hexagonal perovskite RbMgH3 [P63/mmc] by DD-r2SCANH with spin-orbit coupling -> calculated band gap 5.14 eV